Calculated properties

C7H5O2⁻ dissolved in water (singlet; ligand, in any protonation state: benzoate) was studied in ωB97M-V/SMD//B3LYP-D4 with no outer waters, where its highest occupied molecular orbital (HOMO) energy equals -9.283 eV, its E(LUMO) (may correspond to a diffuse state) equals 1.095 eV, its ΔE_solv (continuum model) equals -278.7 kJ/mol and its dipole moment relative to the centre of mass equals 13.44 D.

the gas-phase dissociative electron attachment e⁻ + FNO → NF + O⁻ was studied in B2GP-PLYP-D3(BJ)//ωB97X-D3(BJ) (remark: not checked against measurements), where its 0 K thermochemical limit for the reaction equals 4.24 eV.

Cu (copper) [Fm-3m, #225] ([110] compression with full transverse and shear relaxation) was studied in r2SCAN (remark: past the first instability in r2SCAN), where its minimum phonon frequency over q-points commensurate with a small supercell at a compressive strain of 8% (excluding acoustic modes at Γ, imaginary given as negative) equals 2.29 THz, its minimum phonon frequency over q-points commensurate with a small supercell at a compressive strain of 12% (excluding acoustic modes at Γ, imaginary given as negative) equals -1.19 THz, its minimum phonon frequency over q-points commensurate with a small supercell at a compressive strain of 20% (excluding acoustic modes at Γ, imaginary given as negative) equals -5.23 THz and its minimum phonon frequency over q-points commensurate with a small supercell at a compressive strain of 30% (excluding acoustic modes at Γ, imaginary given as negative) equals -11.04 THz.

(Al_Hf, V_O) defect pair at the 180° domain wall parallel to (100) in the polar orthorhombic Pca2₁ phase of Hf0.5Zr0.5O2 (wall reversing the tetragonal pattern but preserving polar-layer alignment, cations ordered in alternating c planes, one defect pair per 51 Å² of wall, overall charge +1, nonpolar parent-cell positions (0, 0, 0) and (0.25, -0.25, -0.25), oxygen site with 3-fold coordination) was studied in HSE06 on r2SCAN+rVV10 geometries (remark: not checked against measurements; the defect partly reverses its neighbours; the defect changes its form as the wall passes; a layer can be half reversed, so the wall's places are only nominal; the wall slides freely from some places; the wall is held partway through a step, so it depends on the defects' spacing; uncorrected for its images' field, which can attract the wall), where its binding energy between defect and domain wall, E_b > 0 for attraction equals 1.242 eV.

Within HSE06, a Se(O) center in monoclinic hafnium(IV) oxide [P21/c, #14] (O site in a shell of 3 Hf, mean radius 2.08 Å, charge states +2 and +1 with net moments of 0 μB and 1 μB respectively) (remark: it has rearranged away from the named sites; one charge is never the lowest (negative U)) is found to have a (2+/+) charge transition level above the VBM of 2.56 eV and a (2+/+) charge transition level below the CBM of 3.16 eV.

a lone iridium (Ir) atom on free-standing pristine graphene, lattice stretched 6% in both in-plane directions was studied in rev-vdW-DF2 on r2SCAN+rVV10 geometries (remark: the same calculation in r2SCAN+rVV10 missed its lab check), where its binding energy at the most stable site, relative to the free atom (positive = bound) equals 2.04 eV and its transition-state energy relative to the isolated atom, for passage through the sheet equals 0.46 eV.

Within r2SCAN+rVV10, Ti/Ru(0001) (single adatom) (adsorption only, no surface reaction) (remark: this method missed its lab check) is found to have an E_bind vs. free atom (> 0 if bound) of 5.88 eV.

the gas-phase electron-impact dissociative ionization SnH2F + e⁻ → F⁺ + SnH2 + 2e⁻ was studied in ωB97M-V//ωB97X-D3(BJ) (remark: not checked against measurements), where its 0 K thermochemical limit for the reaction equals 21.30 eV.

The C(O)-Mg(Si) complex in alpha-quartz silicon(IV) oxide [P3221, #154] (spin-1 center in the 0 charge state, symmetry close to C1) was studied in r2SCAN on HSE06 geometries (remark: such values missed their lab check; the ground state is unsure; not corrected for spin contamination), where its D_SS equals 26044 MHz and its unsigned ZFS E value (electron spin dipolar term only) equals 704 MHz.

Within r2SCAN-D4/SMD//B3LYP-D4, HF-induced Ge-H cleavage in GeH(GeH3)2-H (Ge cluster model, aqueous) (2 additional explicit water molecules, 1 M etchant, direct pathway without adduct formation) (remark: this method missed its lab check; the change with temperature is unreliable; ωB97M-V's barriers for Ge and SiGe are far above those from measured etch rates) is found to have a log10 of the reaction rate per bond in 1/s from the Eyring equation at 80 °C with 1 M etchant of -8.6.

Within CCSD(T)//ωB97X-D3(BJ), the gas-phase dissociative electron attachment e⁻ + Ta(O)Me3 → Ta(O)Me2⁻ + CH3 (remark: not checked against measurements) is found to have a 0 K thermochemical limit for the reaction of 2.25 eV.

Within r2SCAN+rVV10//rev-vdW-DF2, atomic Cl adsorbed on Si-terminated TiSi(210) (axes b < c < a) (remark: the same calculation in rev-vdW-DF2 missed its lab check on binding energies) is found to have a harmonic ΔG_ads at 200 °C, 10 Pa of -2.79 eV, a harmonic ΔG_ads at 300 °C, 10 Pa of -2.59 eV and a harmonic ΔG_ads at 400 °C, 10 Pa of -2.39 eV.

the gas-phase reaction SiF3(O2CH) → SiHF3 + CO2 was studied in transition-state theory on ωB97M-V//PBE0-D3(BJ) (remark: not checked against measurements), where its log10 of the first-order rate coefficient at the high-pressure limit, in s⁻¹, at 200 °C equals -13.2, its log10 of the first-order rate coefficient at the high-pressure limit, in s⁻¹, at 300 °C equals -8.6 and its log10 of the first-order rate coefficient at the high-pressure limit, in s⁻¹, at 400 °C equals -5.4.

One impact of a neutral 50 eV Ar atom on Br-terminated Si(100)-(2×1) (one Br per dimer atom) (incident at 75° from the normal, on a line that passes 1.68 Å from Br 2.1 Å above the top and 0.29 Å from Br 2.1 Å above the top, slab at 0 K, depths below the host's highest atom, negative above it) was studied in r2SCAN molecular dynamics (remark: one trajectory, not a mean), where its projectile depth at 124.9 fs equals -5.87 Å.

Within optB88-vdW on rev-vdW-DF2 geometries, an ordered monolayer of the carboxylic acid C13H10O2 (R-COOH → RCOO* + ½ H2, R = biphenyl-4-yl) on bare Mo(110) (3.58 molecules per nm², 1 per cell) (remark: this kind of calculation missed its lab check; such changes were mostly too negative; noisy by about 0.05 eV; a carboxylate has bent over, and binds through its carbon too) is found to have a ΔWF upon coating of -0.75 eV.

V_O defect in amorphous In-Ga-Zn oxide, In/Ga/Zn = 4/1/1 (Fermi level at the conduction band edge, relative to ½O2) was studied in r2SCAN (remark: a learned potential made the glass; not checked against measurements), where its standard deviation over samples of the lowest formation energy plus long-range migration barrier, charge +2 equals 0.29 eV.

an isolated pair of neutral Sc and Se atoms (lowest electronic state found, relative to the separate atoms) was studied in scalar-relativistic Hartree-Fock (remark: not checked against measurements), where its E_int at R = 2 Å equals -0.617 eV.

An O atom (bonded to 2 In, 1 Ga and 1 Zn; 3.83 Å from the defect) at interstitial H (charge -1; as a hydroxyl; nearest metals In at 2.5 Å, Zn at 2.7 Å, In at 2.7 Å, In at 2.8 Å and Zn at 3.1 Å) in amorphous multicomponent oxide with In, Ga and Zn cations in a mole ratio of 3:1:1 was studied in r2SCAN (remark: such values missed their lab check; a learned potential made the glass; it may ionize in a larger cell; metals trap two of the electrons, and in HSE06 such forms are almost never as stable as charge +1), where its ¹⁷O NMR quadrupolar coupling parameter C_Q equals -2.08 MHz and its asymmetry η_Q of the quadrupole coupling tensor equals 0.84.

The band of the rock of NH2 bonded to Si (the 2nd highest in wavenumber of 3 such; one mode per cell) at the reacting site after the step N-H* + Hf(NMe2)4 → N-Hf(NMe2)3* + HNMe2 on β-Si3N4(0001) with 6.0 NH2 and 6.0 NH per nm² (1.5 nm² cell) was studied in PBEsol (remark: not checked against measurements; the product may have lower forms; less sure, as it couples to atoms that were held; rough, from few k-points), where its in-plane IR intensity per cell (x + y) equals 0.3 km/mol.

The Li(Zn)-Li(Zn) complex in InGaZnO4 (indium gallium zinc oxide) [P2/m, #10] (cation-ordered supercell, global-minimum configuration found per charge state) was studied in HSE06 (remark: the pair may not be bound; not checked against measurements), where its ΔV_rel (q = -2, E_F = E_V) equals -6.0 Å³, its relaxation volume in charge state -2 with the Fermi level at the conduction band minimum equals -13.4 Å³, its slope of defect formation energy vs. (001) biaxial tensile strain, charge state -2, Fermi level at VBM equals -112 meV/% and its slope of defect formation energy vs. tensile strain, uniaxial stress along [100], charge -2, Fermi level at the valence band edge equals -25 meV/%.

the Y–Nb pair (neutral atoms, isolated) (lowest electronic state found, head-on collision, vs. center-of-mass energy) was studied in scalar-relativistic ωB97M-V (remark: not checked against measurements), where its r_min at 1 eV equals 1.868 Å, its r_min at 3 eV equals 1.768 Å, its r_min at 10 eV equals 1.607 Å, its r_min at 30 eV equals 1.407 Å, its r_min at 100 eV equals 1.150 Å and its r_min at 300 eV equals 0.908 Å.

the elementary step BHCl2* + * → BHCl* + Cl* on Ir(111) was studied in harmonic transition-state theory on r2SCAN+rVV10//rev-vdW-DF2 (remark: the same calculation in rev-vdW-DF2 missed its lab check on barriers), where its log10(k_f/s⁻¹) at 200 °C equals 12.0, its log10(k_f/s⁻¹) at 300 °C equals 12.2, its log10(k_f/s⁻¹) at 400 °C equals 12.3, its log10 of the reverse reaction rate per site in s⁻¹ at unit coverages and 300 °C equals 7.3 and its log10 γ at 300 °C, γ = reaction probability per gas-surface collision equals 0.0.

Within ωB97M-V/SMD//B3LYP-D4 with no outer waters, the aqueous equilibrium [HfF5(H2O)2]⁻ + F⁻ ⇌ [HfF6]²⁻ + 2 H2O (remark: this method missed its lab check; the method's mean absolute error on like measurements is 8.1 log units) is found to have a log10 of the association constant at 25 °C of 19.9 and a standard Gibbs free energy of reaction at 25 °C of -113.4 kJ/mol.

the reaction of [Pb(H2O)6]²⁺ with C2H3O2⁻ in water to give [Pb(C2H3O2)(H2O)3]⁺ and 3 H2O (ligand, in any protonation state: acetate) was studied in ωB97M-V/SMD//B3LYP-D4 with 12 explicit outer waters (remark: this method missed its lab check; the method's mean absolute error on like measurements is 1.8 log units), where its log10 of the association constant at 25 °C equals 2.5 and its standard Gibbs free energy of reaction at 25 °C equals -14.5 kJ/mol.